[r2SCAN shifted to the HSE06 gap] Ca2NBr (space group R-3m): ordinary refractive index at 589 nm = 2.17, n_c(589 nm) = 2.20
[r2SCAN shifted to the HSE06 gap] CsLiHgF4 (space group P2_1/m): index of refraction along b at a wavelength of 589 nm = 1.58, refractive index (589 nm, 36° from c) = 1.60, principal refractive index at 589 nm (44° from a) = 1.60
[r2SCAN shifted to the HSE06 gap] GdDyCu2O2Se2 (space group P4mm): ordinary refractive index at 589 nm = 2.85, n_c(589 nm) = 2.71
[r2SCAN shifted to the HSE06 gap] Sr2PtN2 (space group I4/mmm): ordinary refractive index at 589 nm = 3.32, n_c(589 nm) = 5.69
[r2SCAN shifted to the HSE06 gap] VAsO4 (space group Pnna): refractive index for 589 nm light polarised parallel to the a-axis = 2.53, index of refraction along b at a wavelength of 589 nm = 2.51, n_c(589 nm) = 2.63
[r2SCAN shifted to the HSE06 gap] Rb2Li14Sn3O14 (space group Immm): refractive index for 589 nm light polarised parallel to the a-axis = 1.75, index of refraction along b at a wavelength of 589 nm = 1.75, n_c(589 nm) = 1.76
[r2SCAN shifted to the HSE06 gap] Ra2InO3Cl (space group P4/nmm): ordinary refractive index at 589 nm = 2.00, n_c(589 nm) = 1.97
[r2SCAN+rVV10 shifted to the HSE06 gap] Ba3GeO (space group Imma): refractive index for 589 nm light polarised parallel to the a-axis = 2.97, index of refraction along b at a wavelength of 589 nm = 3.34, n_c(589 nm) = 3.73
[r2SCAN shifted to the HSE06 gap] GdCuO3 (space group R-3c): ordinary refractive index at 589 nm = 4.09, n_c(589 nm) = 3.86
[r2SCAN shifted to the HSE06 gap] Rb2MgH3F (space group Immm): refractive index for 589 nm light polarised parallel to the a-axis = 1.69, index of refraction along b at a wavelength of 589 nm = 1.63, n_c(589 nm) = 1.68
[r2SCAN shifted to the HSE06 gap] Bi4MgO8 (space group P1): principal refractive index at 589 nm (19° from a) = 2.48, n(589 nm) at 15° from the b axis = 2.66, refractive index (589 nm, 30° from c) = 2.95
[r2SCAN+rVV10 shifted to the HSE06 gap] Fr5H3Br2 (space group C2/m): index of refraction along b at a wavelength of 589 nm = 1.75, refractive index (589 nm, 16° from c) = 1.76, principal refractive index at 589 nm (52° from a) = 1.77
[r2SCAN+rVV10 shifted to the HSE06 gap] ordered AgI0.5Cl0.5 (space group I-42d): ordinary refractive index at 589 nm = 2.13, n_c(589 nm) = 2.16
[r2SCAN+rVV10 shifted to the HSE06 gap] Na2SrCl4 (space group Cmcm): refractive index for 589 nm light polarised parallel to the a-axis = 1.69, index of refraction along b at a wavelength of 589 nm = 1.67, n_c(589 nm) = 1.66
[r2SCAN+rVV10 shifted to the HSE06 gap] LuSCl (space group Pmmn): refractive index for 589 nm light polarised parallel to the a-axis = 2.18, index of refraction along b at a wavelength of 589 nm = 2.29, n_c(589 nm) = 2.08
[r2SCAN+rVV10 shifted to the HSE06 gap] Sn3As2S6 (space group P-3): ordinary refractive index at 589 nm = 3.85, n_c(589 nm) = 3.65
[r2SCAN+rVV10 shifted to the HSE06 gap] C8H12N2O4S2Zn (space group P2_1): refractive index (589 nm, 43° from c) = 1.71, index of refraction along b at a wavelength of 589 nm = 1.72, principal refractive index at 589 nm (39° from a) = 1.79
[r2SCAN shifted to the HSE06 gap] BaAl4O7 (space group C2/c): principal refractive index at 589 nm (30° from a) = 1.62, index of refraction along b at a wavelength of 589 nm = 1.64, refractive index (589 nm, 45° from c) = 1.64
[r2SCAN+rVV10 shifted to the HSE06 gap] InTcI6 (space group C2/m): refractive index (589 nm, 35° from c) = 2.71, index of refraction along b at a wavelength of 589 nm = 2.66, principal refractive index at 589 nm (30° from a) = 2.75
[r2SCAN+rVV10 shifted to the HSE06 gap] C2H12F5N6Sb (space group C2/m): refractive index (589 nm, 56° from c) = 1.51, principal refractive index at 589 nm (21° from a) = 1.57, index of refraction along b at a wavelength of 589 nm = 1.61
[r2SCAN+U shifted to the HSE06 gap] Pb2VOF6 (space group C2/c): refractive index (589 nm, 41° from c) = 1.75, principal refractive index at 589 nm (43° from a) = 1.83, index of refraction along b at a wavelength of 589 nm = 1.83
[r2SCAN+rVV10 shifted to the HSE06 gap] C18H10Cl8CuF4N2S2 (space group P-1): refractive index (589 nm, 35° from c) = 1.74, n(589 nm) at 17° from the b axis = 1.78, principal refractive index at 589 nm (59° from a) = 1.90
[r2SCAN+U shifted to the HSE06 gap] Ba2CoGe2O7 (space group P-421m): ordinary refractive index at 589 nm = 1.78, n_c(589 nm) = 1.81
[r2SCAN shifted to the HSE06 gap] strontium aluminum fluoride (space group P2_1/c): index of refraction along b at a wavelength of 589 nm = 1.42, refractive index along a* (λ = 589 nm) = 1.43, n_c(589 nm) = 1.44